1. B2 CuPd (space group No. 221), +2% (001) biaxial strain: AM05 (remark: doubtful) density of states N(E) averaged over approximately E_F ± 0.2 eV 0.671 states/eV per atom
2. BN, atomically thin sheet, uniaxial strain of -1.2% parallel to the shortest primitive vector: DFT (r2SCAN) conduction band minimum below the vacuum level 0.80 eV
3. Ba3ZrNb2O9 (space group No. 164): DFT-PBE B_0 162 GPa
4. YTaO4 (space group C2/m), -1% uniaxial strain along [100]: DFT-PBE a-axis length 13.44 angstrom, b-axis lattice constant 4.007 angstrom, unit-cell edge length c 7.188 angstrom, density 5.971 g cm⁻³, average nearest-neighbor distance 1.982 angstrom, shortest Ta–neighbor distance in the first coordination shell 1.846 angstrom; vs observed: unstrained YTaO4 (phase not stated): density = 7.5 g/cm³ (Nb-activated phosphor)